First-principles data

## TiN(111), with a full layer of NH in the places of the next N, N atom (bonded to 2 H, and to Ti of the surface) of intact adsorbed NH2, coverage 1.08 per nm²
r²SCAN+rVV10 results
remark: an idealized termination; at best metastable, as a reacted form is lower; a bond of the surface opens
internuclear distance of the nitrogen-hydrogen bond: 1.01 Å
N–Ti bond length to the surface: 1.92 Å
height h above the top non-H atom of the adsorbate-free slab: 2.6 Å

## amorphous InGaZnO4 with 6.9 OH groups/nm², N atom (bonded to H, C and Si) of intact adsorbed SiH2(NHtBu)2, coverage 0.43 per nm²
r²SCAN+rVV10 results
remark: one small patch, and a learned potential made the glass; the surface is metastable, as it has a lower form; a bond of the surface opens
internuclear distance of the nitrogen-hydrogen bond: 1.01 Å
internuclear distance of the nitrogen-carbon bond: 1.47 Å
internuclear distance of the nitrogen-silicon bond: 1.72 Å
height h above the top non-H atom of the adsorbate-free slab: 2.6 Å

## aminated m-HfO2(001) with 3.8 bridging NH2/nm² and 3.8 bridging OH/nm², surface N atom (bonded to 2 H and 2 Hf, and to Hf of the adsorbate; level with the adsorbate-free surface's top heavy atom) beside intact adsorbed Hf(NMe2)4, coverage 0.95 per nm²
r²SCAN+rVV10 results
remark: the surface is metastable, as it has a lower form; at best metastable, as a reacted form is lower
internuclear distance of the nitrogen-hydrogen bond: 1.02 Å
minimum N–Hf bond length: 2.29 Å
longest N–Hf bond length: 2.32 Å
N–Hf(ads) bond length: 2.77 Å

## β-Si3N4(0001) surface with 6.0 NH2 and 6.0 NH groups per nm², N atom (in Cl2H3N2Si; bonded to H, N and Si) of the adsorbed product of the step N-SiCl3* + N2H4 → N-SiCl2(NHNH2)* + HCl (earlier: SiCl4 binds at N-H and loses Cl as HCl), coverage 0.67 per nm²
r²SCAN+rVV10 results
remark: the product may have lower forms
internuclear distance of the nitrogen-hydrogen bond: 1.01 Å
nitrogen–nitrogen bond length: 1.42 Å
internuclear distance of the nitrogen-silicon bond: 1.70 Å
height h above the top non-H atom of the adsorbate-free slab: 2.2 Å

## bare Ir(111), N atom (bonded to 2 H and C, and to Ir of the surface) of intact adsorbed MeNH2, coverage 0.98 per nm²
r²SCAN+rVV10 results
internuclear distance of the nitrogen-hydrogen bond: 1.02 Å
internuclear distance of the nitrogen-carbon bond: 1.48 Å
N–Ir bond length to the surface: 2.15 Å
height h above the top non-H atom of the adsorbate-free slab: 2.2 Å